r2SCAN ΔSCF on r2SCAN+rVV10 geometries gives a surface N atom (bonded to 2 Si, and to Ga of the adsorbate; level with the adsorbate-free surface's top heavy atom; one of 2 alike) beside reacted GaMe3 (split into CH3Ga (on N) and 2 × CH3 (on Si)) on bare (10-10) face of beta-Si3N4 (surface coverage 0.76 nm⁻²) (remark: its lab check passed, but had no case like this; other products may be lower) an E_B(N 1s) (adsorbate-free surface E_vac = 0, calibrated to one experimental line) of 402.67 eV, a N 1s binding energy shift relative to the substrate peak of -0.84 eV, a N 1s CLS in the initial-state approximation, relative to the substrate peak of -0.76 eV and a final-state term of ΔE_B(N 1s) relative to the substrate peak of -0.08 eV.
RPBE//r2SCAN+rVV10 predicts that the reaction SiH(NMe2)3 → SiH(NMe2)2* + NMe2* (dissociative adsorption) on clean anatase (101) face of TiO2 (simulation box cross-sectional area: 1.16 nm2) (remark: not checked against measurements) has a ΔE_ads of the pre-reaction complex (negative when bound) of 0.72 eV, a reaction energy ΔE (separated reactants → product) of 0.70 eV and a ΔE_rxn relative to the separated reactants, best site found of 0.40 eV.
r2SCAN predicts that Ta on the Ti site at the (113) twin boundary in C54 TiSi2 (Ti-site substitution at a distance of 0.5 Å from the boundary plane, 0.72 nm² per solute atom, lattice parameters ordered a < b < c) (remark: not checked against measurements) has an E_seg vs. substitutional solute in bulk TiSi2 (E_seg < 0: segregation favored) of 0.19 eV.
HSE06 ΔSCF on r2SCAN+rVV10 geometries predicts that a Zn atom (in HOZn; bonded to O, and to 2 O of the surface) of the adsorbed product of the step O-ZnEt* + OH → O-Zn(OH)* + Et (earlier: ZnEt2 binds at O-H and loses Et as C2H6) on ZnO(0001) (wurtzite, hydroxylated, 5.6 bridging OH/nm²) (surface coverage 0.92 nm⁻²) (remark: its lab check passed, but had no case like this; the slab has an unscreened polarization field; the slab's own field lowers the top's lines by roughly 0.2 eV against the substrate's; the product may have lower forms) has a Zn 2p3/2 binding energy shift relative to the substrate peak of 1.10 eV.
PW6B95-D3(BJ)//ωB97X-D3(BJ) gives an intermediate of the gas-phase ligand exchange Sc(Me-amd)Cp2 + AlH3 → ScH(Me-amd)Cp + AlH2Cp (singlet, with both the old and the new bonds; Me-amd: N,N'-dimethylacetamidinate) (remark: not checked against measurements) a ΔH_298 with respect to the isolated reactants of -49.0 kJ/mol.
r2SCAN+rVV10 gives an O dangling bond (backed by two Hf) with F in place of the O near the interface of amorphous HfO2 on monolayer MoS2 (depth in a-HfO2 = 1.2 Å, relative to interface 1) (remark: one site in one model; not checked against measurements) a passivation reaction energy (negative if exothermic) exchanging atoms with F2 molecules and O2 molecules (Fermi level at mid-gap of monolayer MoS2) of -2.25 eV.
r2SCAN+rVV10 predicts that a (100) superlattice of anatase TiO2 and SnO2 (3 and 1 cation planes in turn, stress-free) (remark: not checked against measurements) has an energy relative to 0.75 anatase TiO2 + 0.25 rutile SnO2 of 140.4 meV per formula unit.
HSE06 on r2SCAN geometries predicts that an O atom (bonded to 2 In and 1 Ga; 2.66 Å from the defect) at an O vacancy (charge +2; the missing O was bonded to 2 In, 1 Ga and 1 Zn; nearest metals Ga at 2.1 Å, In at 2.3 Å, Zn at 2.6 Å, In at 3.1 Å and Zn at 3.3 Å) in amorphous In-Ga-Zn oxide (In:Ga:Zn = 1:2:1) (remark: such values missed their lab check; a learned potential made the glass) has a ¹⁷O quadrupolar coupling constant C_Q of 4.63 MHz.
harmonic transition-state theory on r2SCAN+rVV10//rev-vdW-DF2 predicts that the reaction Rh(EtCp)(chd)* → Rh(cyclo[CH2CHCHCHCHCH])(EtCp)* + H* on Rh(111) precovered with 10.2 H per nm² (1.57 nm² cell, chd: 1,3-cyclohexadiene) (remark: the same calculation in rev-vdW-DF2 missed its lab check on clean surfaces' barriers; any barrier to entering the layer is left out; the slab's lower magnetic state isn't used; may be too fast, as any rise to the separated fragments isn't counted) has a log₁₀ of the reaction probability per gas-surface collision at 300 °C, without blocking by the layer of 0.0.
PBE0-D3(BJ)//ωB97X-D3(BJ) predicts that the gas-phase ion-pair formation e⁻ + Co(acac)(C4H6) → Co(acac)⁻ + 1,3-C4H6⁺ + e⁻ (acac: acetylacetonato, ligand: butadiene) (remark: not checked against measurements) has a thermodynamic threshold (T = 0 K) of 10.31 eV.
r2SCAN gives B on Si's site next to Se on Si's site in diamond cubic Si (Fd-3m) (in its lowest form at each charge) a relaxation volume in charge state +1 with the Fermi level at the valence band maximum of -10.0 Å3, a relaxation volume at charge +1, Fermi level at the bottom of the conduction band of -12.8 Å3, a change in formation energy per unit tensile biaxial strain in the (001) plane for charge state +1 with the Fermi level at the valence band maximum of 77 meV/%, a rate of change of the formation energy with uniaxial-stress tensile strain along [110], q = +1, Fermi energy at the valence band edge, lowest value over orientations of 22 meV/% and a max ∂E_form/∂ε for [110] uniaxial stress, tension positive, maximum taken over orientations, charge state q = +1, ε_F = VBM of 50 meV/%.
RPBE//rev-vdW-DF2 predicts that adsorbed Al(N(CH3)2)F2 on the mixed Al–Ru-terminated (110) facet of RuAl (remark: the same calculation in rev-vdW-DF2 missed its lab check) has a ΔE_ads (negative for stable adsorption) of -1.09 eV and a formation energy relative to Al(s), CH4(g), NH3(g), HF(g) and H2(g) of -1.49 eV.